Calculated properties

Crystal & Symmetry & Case & Theory & Remark & Result \\
\hline
(0001)-oriented wurtzite Zn$_{0.67}$Mg$_{0.33}$O between shorted (111)-oriented gold electrodes & - & 8 cation planes, zigzag-chain ordered alloy of the minority cation, fcc Au clamped to the film's in-plane lattice parameter, abrupt single-domain supercell, at the interface facing the tail of P & r²SCAN+rVV10 & not checked against measurements; an electrode reconstructed & d$_{int}$ (last cation plane of the film to first plane of the electrode) 2.83 Å; Δz$_{buckling}$ (first electrode layer) 0.21 Å; Bader charge summed over the near half of the electrode, per interface area 2.08 e/nm²; average Bader charge of the film's outermost O atoms -1.27 e; signed distance from the film's outermost cation plane to its outermost oxygen atom (outward positive) 0.56 Å \\
near-interface Si-O bond in nitrided SiO$_2$ on Si(001) & - & 0.9 Å into the amorphous SiO2 from interface 1, total charge 0, reaction: among the atoms of Si-O + HF, a step that breaks F-H and forms Si-F and O-H & RPBE & one path at one site in one model; not checked against measurements & initial-state energy on the reaction path, measured from the bare neutral site and isolated HF 0.05 eV; E$_{FS}$ relative to neutral site + HF(g) 1.31 eV \\
RuTi & Pm-3m & In migration by the vacancy mechanism, on Ti's site, paired with a vacancy of Ti, rich limits set by the pure elements or spontaneous vacancies, ignoring other compounds & PBEsol on r²SCAN geometries & the same calculation in r2SCAN missed its lab check; an upper bound; diffusion in real samples may be far faster & diffusion activation energy at the equilibrium vacancy concentration under Ru-rich conditions 4.91 eV; diffusion activation energy at the equilibrium vacancy concentration under Ti-rich conditions 6.42 eV \\
HfO$_2$(001) (monoclinic, clean surface) & - & ordered monolayer of the carboxylic acid C12H25NO2 (R-COOH → RCOO* + H*, R = 11-aminoundecyl, H* on a surface anion), surface density 3.79 molecules per nm², 1 in each cell & rev-vdW-DF2 & this kind of calculation missed its lab check; includes a rearrangement of the surface & monolayer thickness (top atom of the uncoated surface to top atom of the molecules, excluding H) 11.2 Å \\
gaseous ZnEt2(NHMe2) & - & name: (dimethylamine)diethylzinc & G0W0@ωB97X-D3(BJ)//ωB97X-D3(BJ) & not checked against measurements & E$_B$ of occupied level 20 (numbered from the HOMO, degenerate levels grouped) 19.4 eV; E$_B$ of occupied level 21 (numbered from the HOMO, degenerate levels grouped) 21.7 eV; E$_B$ of occupied level 22 (numbered from the HOMO, degenerate levels grouped) 23.1 eV; E$_B$ of occupied level 23 (numbered from the HOMO, degenerate levels grouped) 23.6 eV; E$_B$ of occupied level 24 (numbered from the HOMO, degenerate levels grouped) 29.1 eV \\
the reaction Si2H6* → 2 SiH3* on Si-terminated CoSi2(111) precovered with 9.9 Cl per nm² & - & 1.12 nm² cell & harmonic transition-state theory on optB88-vdW//rev-vdW-DF2 & the same calculation in rev-vdW-DF2 missed its lab check on clean surfaces' barriers; the surface itself rearranges; the layer has a lower arrangement that the search missed; the layer rearranges into a higher form than its reference, and a lower one may exist; may include a further rebuilding of the surface; no saddle, and the path may rise further & log10 of the forward rate coefficient in s⁻¹ at 200 °C -30.9; log10 of the forward rate coefficient in s⁻¹ at 300 °C -23.2; log10 of the forward rate coefficient in s⁻¹ at 400 °C -17.7 \\
(100)-oriented Ge slab with a 2×1 reconstruction and every dimer atom singly terminated by Cl & - & recoil ejection of Ge from the surface, θ = 0° kick along the outward normal to Ge, anchored by 4 Ge-Ge bonds, 3.28 Å below the highest atom, 1.28 nm² cell, 0 K & PBEsol on r²SCAN geometries & the same calculation in r2SCAN missed its lab check on differences between elements' cohesive energies & rigid dissociation energy for loss of neutral Ge (no atoms relaxed) 7.18 eV \\
amorphous indium-zinc oxide (1:5 In:Zn) & - & O atom (neighbours Zn at 1.99 Å (which has 5 O), Zn at 2.00 Å (4 O), Zn at 2.01 Å (4 O), Zn at 2.03 Å (4 O)), non-defective cell, melt-quench realization 3, spectrum broadened by 1 eV, photon energies calibrated using the experimental ZnO peak & LAK with a full core hole on r²SCAN geometries & not checked against measurements; a learned potential made the glass & absolute height of the 1st of 3 peaks in the oxygen K-edge absorption spectrum 1.04 Mb; maximum cross-section σ$_{max}$ of O K-edge absorption peak 2 of 3 0.40 Mb; oxygen K-edge X-ray absorption cross section at peak 3 of 3 0.41 Mb \\
O vacancy in the vicinity of the a-SiO$_2$/a-La$_2$O$_3$ interface & - & layer: amorphous SiO$_2$, distance from interface 2: 5.8 Å, bonded atoms: 2 Si, Fermi level: VBM of a-La$_2$O$_3$, reference: O$_2$ molecules & hybrid DFT (HSE06) & one site in one model; not checked against measurements & ΔE$_f$, charge state +1 4.50 eV; ΔE$_f$, charge state 0 5.80 eV \\
gas-phase protolysis NbH3Cp2 + N2H4 → NbH3(NH2NH)Cp + CpH & - & - & transition-state theory with Eckart tunneling on ωB97M-V//ωB97X-D3(BJ) & this method missed its lab check on rates & log10 of the reaction efficiency k/k$_{coll}$ at 100 °C in the high-pressure limit -24.1; log10 of the reaction efficiency k/k$_{coll}$ at 200 °C in the high-pressure limit -20.2; log10 of the reaction efficiency k/k$_{coll}$ at 300 °C in the high-pressure limit -17.6; log10 of the reaction efficiency k/k$_{coll}$ at 400 °C in the high-pressure limit -15.7 \\
reaction Ru(acac)3* → Ru(CH3C(O)CC(CH3)O)(acac)2* + H* on Al-terminated RuAl(100) precovered with 1.9 CH3CH(CH2)CH3 per nm² & - & 1.61 nm² cell, acac: acetylacetonate & harmonic transition-state theory on rev-vdW-DF2 & this method missed its lab check on clean surfaces' barriers; may be too fast, as any rise to the separated fragments isn't counted & log10 of the forward rate coefficient in s⁻¹ at 200 °C -9.0; log10 of the forward rate coefficient in s⁻¹ at 300 °C -5.1; log10 of the forward rate coefficient in s⁻¹ at 400 °C -2.3 \\
cubic Y$_2$O$_3$ & - & Sb on the Y site, charge +1, spin 1/2, on the Y site with 6 O at a mean 2.28 Å, about C3 symmetry, nucleus: Y with 6 O at 2.24 to 2.33 Å, 4.01 Å from the atom with the most spin, mean of 3 alike & hybrid DFT (HSE06) & this charge is never the stable one; the isotropic part lacks core polarization & ⁸⁹Y hyperfine A-tensor eigenvalue of smallest magnitude -1.91 MHz; intermediate-magnitude principal value of the ⁸⁹Y hyperfine tensor -1.96 MHz; largest-magnitude principal value of the ⁸⁹Y hyperfine tensor -2.86 MHz \\
single V atom on free-standing ML 1T-PtS$_2$ with a top-bottom S vacancy pair at the shortest possible separation & - & - & RPBE on r²SCAN+rVV10 geometries & the same calculation in r2SCAN+rVV10 missed its lab check; may not be converged; the empty opening is metastable & energy at the top of the pass-through barrier, relative to the atom far from the sheet -3.71 eV \\
Si dangling bond (three C back bonds) near the interface of SiO$_2$ with the polar faces of 4H-SiC & - & 0.8 Å into the 4H-SiC from interface 1, the Si face, (0001), of 4H-SiC against SiO2, total charge 0, reaction: Si-H + H′2 → Si-H′ + HH′ & r²SCAN+rVV10 & one path at one site in one model; an end point may not be fully relaxed; the products have a lower arrangement; the same calculation in HSE06 missed its lab check & energy of the final state with respect to the neutral passivated site alone and a free H$_2$ molecule 0.02 eV \\
free-standing (111) slab of nonpolar orthorhombic (Pbcn) Hf$_{0.5}$Zr$_{0.5}$O$_2$ with 5 cation layers & - & indices in the a, b, c = 4.9, 5.7, 5.2 Å setting, Hf/Zr alternating plane by plane, after adsorption of 1 HF per side per 48 Å² cell & r²SCAN+rVV10 & not checked against measurements; it may have no barrier to the lower form; sensitive to the arrangement of H; only metastable & mean bond length of F bound to 1 cation (at the face with the lower vacuum level) 1.96 Å; mean Bader charge of F bound to 1 cation (at the face with the lower vacuum level) -0.73 e; ⟨d$_M$–O⟩ for μ_2-O at the lower-E$_{vac}$ surface 1.97 Å; mean net Bader charge of O with 2 nearest-neighbor cations at the face with the lower E$_{vac}$ -1.25 e; ⟨d$_M$–O⟩ for μ_3-O at the lower-E$_{vac}$ surface 2.12 Å; mean net Bader charge of O with 3 nearest-neighbor cations at the face with the lower E$_{vac}$ -1.35 e \\
Ru self-diffusion along the coincidence interface of Ru(0001) with Ti-terminated TiN(111) & - & commensurate 16:13 interface supercell, rotated 13.9°, TiN strained 0.3%/0.3% & RPBE & the same calculation in r2SCAN missed its lab check; an idealized interface & Ru vacancy migration energy along [2$\bar{1}$$\bar{1}$0] 2.12 eV; Ru vacancy migration energy along [01$\bar{1}$0] 2.12 eV; ruthenium self-interstitial migration barrier, [2$\bar{1}$$\bar{1}$0] direction 1.18 eV; ruthenium self-interstitial migration barrier, [01$\bar{1}$0] direction 1.18 eV \\
amorphous gallium-zinc oxide (1:2 Ga:Zn) & - & O atom (neighbours Ga at 1.85 Å (which has 4 O), Zn at 1.97 Å (4 O), Zn at 2.02 Å (4 O), Zn at 2.12 Å (5 O)), non-defective cell, melt-quench realization 6, spectrum broadened by 1 eV, photon energies calibrated using the experimental ZnO peak & LAK with a full core hole on r²SCAN geometries & such values missed their lab check; a learned potential made the glass & O K-edge absorption onset at a cross section of 0.25 Mb 531.97 eV; normalized first moment of the O K-edge XAS spectrum over 528–548 eV 538.76 eV; energy of the 1st of 3 peaks in the oxygen K-edge X-ray absorption spectrum 535.0 eV; O K-edge XAS peak position (peak 2 of 3) 538.5 eV; photon energy at the 3rd of 3 O K-edge absorption maxima 541.0 eV \\
bixbyite In2O3 & Ia-3 & Ga on In's site next to N on O's site, charge 0, spin 1/2, on the In site with 6 O at a mean 2.19 Å, about C1 symmetry, nucleus: In with 6 O at 2.13 to 2.23 Å, 4.19 Å from the atom with the most spin & r²SCAN on HSE06 geometries & - & N↑ − N↓ in the atom's Voronoi cell 0.000 electrons \\
amorphous InGaZnO4 (cooled at 3 K/ps) & - & O atom (neighbours Ga at 1.84 Å (which has 4 O), Ga at 1.85 Å (4 O), Zn at 2.06 Å (5 O); H at 2.27 Å; 2.27 Å from the defect) at an O vacancy with one H 2.9 Å away (charge -1; as H on metal; the missing O was bonded to 3 In; the metals nearest to the vacant site are In at 1.9 Å, In at 1.9 Å, In at 2.0 Å, Zn at 2.9 Å and Ga at 3.5 Å) & LAK ΔSCF on r²SCAN geometries & not checked against measurements; a learned potential made the glass; metals trap two of the electrons, and in HSE06 such forms are almost never as stable as charge +1; includes a lasting rearrangement of the glass; without the cell's charged background, about 0.2 eV higher per unit of positive charge & core-electron binding energy shift ΔCEBE of O 1s from the O mean in the defect-free film -0.10 eV \\
Ru(0001)-(2×2) with 0.25 ML of O in hcp sites & - & Co atom (in C12H9Co2O6; bonded to 5 C, and to 2 Ru of the surface) of reacted dicobalt hexacarbonyl tert-butylacetylene (split into C12H9Co2O6 (on O and Ru) and H (on Ru)), adsorbed at a surface density of 0.57 × 10¹⁴ per cm² & r²SCAN+rVV10 & other products may be lower & length of the shortest cobalt–carbon bond 1.75 Å; maximum Co–C bond length 2.10 Å; minimum adsorbate–substrate bond length d(Co–Ru) 2.58 Å; longest Co–Ru bond length to the surface 2.66 Å; z coordinate relative to the highest non-hydrogen atom of the slab without adsorbate 1.1 Å \\
wurtzite GaN & - & Ca on the Ga site paired with Mn on the Ga site, μ$_{tot}$(q = 0) = 3 μB, μ$_{tot}$(q = -1) = 4 μB & DFT (r2SCAN) & such values missed their lab check & PL band width W(0 K) for hole capture by the -1 state 0.41 eV \\
surface reaction NH$_3$* + Cl* → NH$_2$* + HCl* on the Al-terminated NiAl(100) surface & - & - & rev-vdW-DF2 & a reactant or product has no intact minimum & length of the breaking N-H bond in the transition state 1.74 Å; d(H–Cl) at the transition state for the incipient bond 1.39 Å; magnitude of the TS imaginary frequency with the slab atoms held fixed 210 1/cm; net Bader charge of the adsorbate at the transition state -0.96 e; zero-point energy correction to the forward activation energy -0.15 eV \\
a free-standing (001) film of 6 cation layers cut from monoclinic (P21/c) HfO2 & - & 2×1 cell, bare, doped with 2 In for Hf and 1 O vacancy per 53 Å² cell, dopants in the outermost cation layer & r²SCAN+rVV10 & not checked against measurements & average effective coordination number (ECN) of indium atoms 4.25; average In–ligand distance in the first coordination shell 2.079 Å; avg. In partial charge (Bader) 1.89 e; closest In···In contact distance 3.83 Å; d$_{min}$(In–V_O) 2.30 Å; mean change in the vectors of bonds distant from the dopant sites 0.01 Å \\
reaction Al(N(CH3)2)* + H* → Al* + HN(CH3)2* on Al/Cu-terminated η2-CuAl(001) (axes b < c < a) & - & - & r²SCAN+rVV10//rev-vdW-DF2 & this method puts whole depositions too far uphill & energy of reaction with all species adsorbed separately 0.29 eV \\